Relaxed structures from a DFT study of an ordered monolayer of the phosphonic acid C6H6F9O3P (R-PO(OH)2 → RPO3H* + ½ H2, R = 1H,1H,2H,2H-perfluorohexyl) on bare Al(111)

They can include metastable forms, forms that only their symmetry keeps from distorting, and reference structures, such as a clean host or a free molecule. Many lattices were held, and may come from another functional. Learned potentials proposed many of the starting structures, and made any amorphous part.

A slab (16 Al, 6 C, 9 F, 5 H, 3 O and 1 P atoms), relaxed in rev-vdW-DF2 with the first 8 atoms held:
40
Lattice="-5.6405 0 0 0 -4.8848 0 0 0 36" pbc="T T F"
Al -2.82 -3.257 1
Al 0 -3.257 1
Al -4.23 -0.814 1
Al -1.41 -0.814 1
Al -4.23 -4.071 3.303
Al -1.41 -4.071 3.303
Al -2.82 -1.628 3.303
Al 0 -1.628 3.303
Al -4.245 -2.458 5.633
Al -2.805 -0.02 5.637
Al -0.037 -4.847 5.659
Al -1.37 -2.399 5.706
Al -2.796 -3.311 7.877
Al -4.27 -0.836 7.867
Al -5.59 -3.298 8.22
Al -1.478 -0.836 8.292
O -5.505 -3.064 10.117
O -1.53 -1.082 10.229
P -0.846 -2.254 10.971
H -1.921 -4.151 11.095
O -1.922 -3.277 11.57
H -5.059 -0.685 11.913
C -0.033 -1.483 12.372
H -4.03 -2.902 12.674
H -0.825 -0.991 12.962
C -4.812 -2.39 13.257
F -3.301 -0.599 13.69
H -5.425 -3.146 13.773
C -4.139 -1.525 14.307
F -2.198 -2.821 14.673
F -5.094 -0.801 14.992
C -3.279 -2.303 15.349
F -4.03 -3.336 15.83
F -1.992 -0.454 16.103
C -2.753 -1.488 16.572
F -0.807 -2.848 16.998
F -3.811 -0.991 17.274
C -1.875 -2.28 17.598
F -2.6 -3.24 18.21
F -1.431 -1.41 18.533

A slab (16 Al, 6 C, 9 F, 5 H, 3 O and 1 P atoms), relaxed in rev-vdW-DF2 with the first 8 atoms held:
40
Lattice="2.8203 4.8848 0 -2.8203 4.8848 0 0 0 36" pbc="T T F"
Al 0 1.628 1
Al -1.41 4.071 1
Al 1.41 4.071 1
Al 0 6.513 1
Al 0 3.257 3.303
Al -1.41 5.699 3.303
Al 1.41 5.699 3.303
Al 0 8.141 3.303
Al -1.402 2.438 5.649
Al 0.012 4.886 5.649
Al 1.376 2.463 5.714
Al 2.801 4.899 5.678
Al -1.369 4.049 7.928
Al 0.054 6.498 7.913
Al 0.024 1.595 8.393
Al 1.441 4.095 8.373
O 0.172 1.697 10.281
O 1.362 3.964 10.263
H 0.197 6.598 10.724
P 1.075 2.676 11.05
O -0.372 6.859 11.493
H -0.759 3.301 12.356
C 0.29 3.066 12.613
H 0.962 5.139 12.74
H 0.288 2.148 13.224
C 0.94 4.233 13.366
H 1.969 3.989 13.67
F -1.184 4.8 14.295
C 0.139 4.533 14.62
F 0.416 6.88 14.685
F 0.136 3.429 15.445
C 0.672 5.752 15.433
F 2.027 5.618 15.55
F -1.278 6.071 16.749
C 0.075 5.95 16.863
F 0.364 8.338 16.969
F 0.368 4.859 17.629
C 0.584 7.196 17.657
F -0.919 2.201 17.929
F -0.095 7.261 18.824

A slab (16 Al, 6 C, 9 F, 5 H, 3 O and 1 P atoms), relaxed in rev-vdW-DF2 with the first 8 atoms held:
40
Lattice="-5.6405 0 0 0 -4.8848 0 0 0 36" pbc="T T F"
Al -2.82 -3.257 1
Al 0 -3.257 1
Al -4.23 -0.814 1
Al -1.41 -0.814 1
Al -4.23 -4.071 3.303
Al -1.41 -4.071 3.303
Al -2.82 -1.628 3.303
Al 0 -1.628 3.303
Al -1.423 -2.463 5.638
Al -5.623 -0.012 5.631
Al -2.861 -4.844 5.693
Al -4.193 -2.402 5.671
Al -5.596 -3.278 7.886
Al -1.425 -0.857 7.858
Al -2.769 -3.271 8.246
Al -4.291 -0.847 8.288
O -2.673 -3.469 10.217
O -4.249 -0.633 10.205
H -2.067 -1.806 10.819
P -3.12 -4.772 10.922
O -1.862 -0.865 11.084
H -5.009 -2.78 12.324
C -3.511 -4.375 12.626
H -0.043 -4.366 12.802
C -4.838 -3.675 12.948
H -2.663 -3.754 12.959
H -3.439 -0.433 13.187
C -4.761 -3.245 14.41
F -0.872 -1.656 14.353
F -3.843 -2.211 14.53
F -1.376 -3.756 14.885
C -0.449 -2.761 15.055
F -4.295 -4.284 15.181
C -0.395 -2.417 16.584
F -2.249 -0.881 16.581
F -5.125 -1.423 16.779
F -2.645 -2.949 17.226
C -1.739 -1.948 17.231
F -0.003 -3.524 17.279
F -1.493 -1.595 18.513

A slab (20 Al, 6 C, 9 F, 5 H, 3 O and 1 P atoms), relaxed in rev-vdW-DF2 with the first 10 atoms held:
44
Lattice="-7.0507 2.4424 0 0 -4.8848 0 0 0 36" pbc="T T F"
Al -2.82 -3.257 1
Al 0 -3.257 1
Al -4.23 -0.814 1
Al -1.41 -0.814 1
Al -5.64 1.628 1
Al -1.41 -4.071 3.303
Al -5.64 -1.628 3.303
Al -2.82 -1.628 3.303
Al 0 -1.628 3.303
Al -4.23 0.814 3.303
Al -1.448 -2.464 5.619
Al -5.63 -0.021 5.637
Al -2.865 0.019 5.639
Al -0.003 -0.017 5.624
Al -4.209 -2.421 5.705
Al -0.025 -3.3 7.938
Al -1.464 -0.833 7.914
Al -5.663 1.581 7.969
Al -2.799 -3.307 8.342
Al -4.315 -0.824 8.377
O -2.681 -3.078 10.236
O -4.332 -1.077 10.271
P -3.406 -2.009 11.054
H -1.663 -0.411 11.198
C -2.21 -1.006 11.951
O -4.227 -2.806 12.168
H -0.52 -2.367 12.18
H -5.093 -2.422 12.414
H -2.803 -0.301 12.562
C -1.257 -1.844 12.811
F -6.885 -2.39 13.119
H -1.802 -2.602 13.397
C -0.526 -0.963 13.8
F -5.633 0.137 13.843
F -1.418 -0.323 14.627
C -6.548 0.717 14.687
F -5.059 -2.357 15.123
F -0.185 -2.711 15.343
F -3.803 0.159 15.85
C -5.769 1.542 15.758
C -4.742 0.745 16.625
F -6.66 2.109 16.618
F -5.358 -0.201 17.364
F -4.126 -3.27 17.458

A slab (20 Al, 6 C, 9 F, 5 H, 3 O and 1 P atoms), relaxed in rev-vdW-DF2 with the first 10 atoms held:
44
Lattice="-7.0507 2.4424 0 0 -4.8848 0 0 0 36" pbc="T T F"
Al -2.82 -3.257 1
Al 0 -3.257 1
Al -4.23 -0.814 1
Al -1.41 -0.814 1
Al -5.64 1.628 1
Al -1.41 -4.071 3.303
Al -5.64 -1.628 3.303
Al -2.82 -1.628 3.303
Al 0 -1.628 3.303
Al -4.23 0.814 3.303
Al -1.42 -2.46 5.622
Al -2.851 -0.019 5.631
Al -7.032 2.414 5.622
Al -4.269 -2.421 5.682
Al -5.617 0.018 5.662
Al -7.049 -0.854 7.921
Al -1.447 -0.877 7.934
Al -2.875 -3.321 7.962
Al -4.203 -0.847 8.412
Al -5.731 1.563 8.39
O -4.185 -1.095 10.306
O -5.838 1.791 10.282
P -5.112 -2.021 11.096
H -6.859 -0.423 11.244
C -6.31 -1.02 11.993
O -4.295 -2.81 12.219
H -0.934 0.041 12.217
H -3.416 -2.444 12.447
H -5.72 -0.318 12.608
C -0.205 -4.311 12.85
F -1.646 -2.432 13.142
H -6.702 2.266 13.439
C -0.948 -3.436 13.832
F -2.891 0.099 13.885
F -0.067 -2.783 14.66
C -1.971 0.681 14.723
F -3.444 -2.383 15.161
F -1.279 -0.304 15.375
C -2.745 -3.376 15.796
F -4.743 0.168 15.889
F -1.85 -2.818 16.657
C -3.781 0.721 16.662
F -3.178 -0.25 17.379
F -4.366 -3.293 17.516

A slab (20 Al, 6 C, 9 F, 5 H, 3 O and 1 P atoms), relaxed in rev-vdW-DF2 with the first 10 atoms held:
44
Lattice="-7.0507 2.4424 0 0 -4.8848 0 0 0 36" pbc="T T F"
Al -2.82 -3.257 1
Al 0 -3.257 1
Al -4.23 -0.814 1
Al -1.41 -0.814 1
Al -5.64 1.628 1
Al -1.41 -4.071 3.303
Al -5.64 -1.628 3.303
Al -2.82 -1.628 3.303
Al 0 -1.628 3.303
Al -4.23 0.814 3.303
Al -1.417 -2.458 5.624
Al -2.86 -0.022 5.627
Al -7.043 2.425 5.63
Al -4.277 -2.424 5.657
Al -5.622 0.022 5.675
Al -2.851 -3.261 7.934
Al -7.032 -0.854 7.949
Al -1.417 -0.848 7.938
Al -5.695 1.619 8.34
Al -4.168 -0.837 8.41
O -5.766 1.357 10.228
O -4.084 -0.608 10.343
P -4.757 0.575 11.08
H -3.688 -2.404 11.18
O -3.686 -3.28 11.649
H -6.116 -1.024 12.052
C -5.569 -0.174 12.498
H -0.066 -1.072 12.58
F -1.211 -3.326 13.128
H -4.789 -0.59 13.157
C -6.537 0.734 13.268
C -0.475 -2.579 14.025
H -6.006 1.384 13.98
F -2.076 -0.84 14.126
F -3.42 -3.135 14.65
F -6.854 -1.034 14.838
C -1.473 -1.785 14.919
C -2.609 -2.598 15.614
F -0.743 -1.153 15.889
F -4.148 -0.774 15.919
F -2.057 -3.603 16.351
C -3.545 -1.793 16.574
F -4.505 -2.633 17.029
F -2.867 -1.301 17.629

A slab (24 Al, 6 C, 9 F, 5 H, 3 O and 1 P atoms), relaxed in rev-vdW-DF2 with the first 12 atoms held:
48
Lattice="-1.4101 7.3272 0 -5.6405 0 0 0 0 36" pbc="T T F"
Al -5.641 1.628 1
Al -2.82 1.628 1
Al -4.23 4.071 1
Al -1.41 4.071 1
Al -5.641 6.513 1
Al -2.82 6.513 1
Al -4.23 0.814 3.303
Al -1.41 0.814 3.303
Al -5.641 3.257 3.303
Al -2.82 3.257 3.303
Al -4.23 5.699 3.303
Al -1.41 5.699 3.303
Al -1.393 2.412 5.64
Al -5.614 4.861 5.644
Al -2.835 4.859 5.637
Al -5.638 0.006 5.652
Al -4.257 2.449 5.674
Al -4.226 7.318 5.655
Al -1.382 4.012 7.937
Al -2.826 1.607 7.995
Al -5.641 6.494 7.987
Al -2.827 6.489 8.005
Al -4.201 4.094 8.397
Al -5.661 1.529 8.495
O -4.336 4.022 10.286
O -5.512 1.71 10.383
H -1.622 3.918 11.017
P -5.091 2.988 11.117
C -0.927 3.707 11.852
H -5.928 5.782 12.012
O -4.089 2.642 12.315
F -2.901 5.727 12.427
H -1.401 2.924 12.465
C -6.291 4.973 12.667
H -4.32 1.834 12.814
H -5.526 4.797 13.442
C -1.918 5.44 13.353
F -2.084 0.786 13.478
F -5.134 0.261 13.553
F -2.421 4.458 14.187
C -1.725 6.709 14.238
C -1.618 0.154 14.601
F -3.969 6.591 15.029
F -0.487 2.121 15.371
F -6.726 6.356 15.389
C -1.471 1.249 15.705
F -2.638 1.925 15.8
F -1.188 0.706 16.905

A slab (24 Al, 6 C, 9 F, 5 H, 3 O and 1 P atoms), relaxed in rev-vdW-DF2 with the first 12 atoms held:
48
Lattice="-1.4101 7.3272 0 -5.6405 0 0 0 0 36" pbc="T T F"
Al -5.641 1.628 1
Al -2.82 1.628 1
Al -4.23 4.071 1
Al -1.41 4.071 1
Al -5.641 6.513 1
Al -2.82 6.513 1
Al -4.23 0.814 3.303
Al -1.41 0.814 3.303
Al -5.641 3.257 3.303
Al -2.82 3.257 3.303
Al -4.23 5.699 3.303
Al -1.41 5.699 3.303
Al -5.648 4.858 5.619
Al -4.216 7.299 5.637
Al -1.44 7.315 5.633
Al -4.225 2.423 5.657
Al -1.416 2.458 5.661
Al -2.793 4.897 5.679
Al -5.692 6.464 7.92
Al -5.649 1.596 8.004
Al -2.839 1.591 8.012
Al -4.224 4.02 7.981
Al -1.371 3.985 8.433
Al -2.883 6.506 8.376
O -1.401 4.195 10.325
O -2.832 6.358 10.268
H -5.648 6.718 11.045
P -1.971 5.394 11.09
C -6.297 6.357 11.865
H -0.441 0.853 12.021
H -2.934 3.873 12.324
O -2.868 4.85 12.298
F -3.682 1.744 12.362
H -5.695 5.686 12.499
C -5.479 0.194 12.67
C -4.412 1.046 13.323
H -1.911 7.138 13.463
F -5.623 3.072 13.581
F -3.502 0.277 14.019
C -4.998 2.094 14.321
F -2.833 3.096 14.595
F -0.301 1.482 15.1
F -4.613 5.074 15.097
C -3.968 2.765 15.288
C -4.481 4.066 15.987
F -3.636 1.876 16.264
F -5.676 3.846 16.582
F -3.586 4.44 16.927

A slab (24 Al, 6 C, 9 F, 5 H, 3 O and 1 P atoms), relaxed in rev-vdW-DF2 with the first 12 atoms held:
48
Lattice="-8.4608 0 0 0 -4.8848 0 0 0 36" pbc="T T F"
Al -5.641 -3.257 1
Al -2.82 -3.257 1
Al 0 -3.257 1
Al -7.051 -0.814 1
Al -4.23 -0.814 1
Al -1.41 -0.814 1
Al -7.051 -4.071 3.303
Al -4.23 -4.071 3.303
Al -1.41 -4.071 3.303
Al -5.641 -1.628 3.303
Al -2.82 -1.628 3.303
Al 0 -1.628 3.303
Al -5.647 -4.872 5.661
Al -2.78 -4.847 5.705
Al -4.214 -2.452 5.663
Al -7.051 -2.431 5.678
Al -1.442 -2.407 5.684
Al -0.016 -0.007 5.671
Al -4.218 -0.826 7.941
Al -5.666 -3.259 8.041
Al -0.006 -3.232 7.97
Al -7.022 -0.807 8.055
Al -2.849 -3.234 8.299
Al -1.344 -0.812 8.394
O -2.917 -3.432 10.188
O -1.358 -0.591 10.288
P -2.281 -4.522 11.06
H -3.994 -1.216 11.091
C -3.524 -0.623 11.898
H -5.075 -3.976 12.004
H -0.828 -3.169 11.996
F -6.308 -1.384 12.216
O -1.51 -3.82 12.268
H -2.99 -1.332 12.552
C -4.571 -4.7 12.667
C -5.627 -0.743 13.237
F -7.223 -3.892 13.377
H -4.114 -4.142 13.499
F -0.131 -1.364 13.702
F -5.034 -1.731 14.006
C -6.669 -0.01 14.133
C -7.834 -0.862 14.728
F -0.948 -3.951 15.09
F -5.985 -4.336 15.179
F -7.304 -1.894 15.444
C -0.356 -0.117 15.694
F -1.319 -0.995 16.065
F -8.176 -4.572 16.801

A slab (24 Al, 6 C, 9 F, 5 H, 3 O and 1 P atoms), relaxed in rev-vdW-DF2 with the first 12 atoms held:
48
Lattice="-1.4101 7.3272 0 -5.6405 0 0 0 0 36" pbc="T T F"
Al -5.641 1.628 1
Al -2.82 1.628 1
Al -4.23 4.071 1
Al -1.41 4.071 1
Al -5.641 6.513 1
Al -2.82 6.513 1
Al -4.23 0.814 3.303
Al -1.41 0.814 3.303
Al -5.641 3.257 3.303
Al -2.82 3.257 3.303
Al -4.23 5.699 3.303
Al -1.41 5.699 3.303
Al -5.638 4.83 5.645
Al -2.817 4.846 5.649
Al -4.229 7.306 5.637
Al -4.223 2.446 5.685
Al -1.411 2.448 5.682
Al -1.422 7.304 5.654
Al -5.654 6.481 7.907
Al -5.636 1.632 8.028
Al -2.816 6.495 7.997
Al -2.832 1.614 8.053
Al -1.444 4.011 8.549
Al -4.206 4.06 8.516
O -1.266 4.057 10.425
O -4.369 4.3 10.373
H -5.919 6.74 10.497
P -5.667 4.648 11.119
O -5.849 6.214 11.337
H -5.636 2.926 12.709
C -5.555 4.022 12.804
F -3.442 6.457 12.814
H -3.381 3.993 13.028
H -6.442 4.371 13.35
C -4.266 4.346 13.582
C -4.064 5.83 13.876
F -5.268 6.462 14.091
F -0.478 0.632 14.375
H -4.3 3.804 14.541
F -2.067 5.333 15.075
C -3.2 6.106 15.144
F -2.453 1.082 15.28
C -1.354 0.269 15.356
F -3.912 5.706 16.246
C -0.659 0.571 16.724
F -5.836 1.847 16.696
F -6.665 7.068 16.934
F -1.528 0.457 17.749
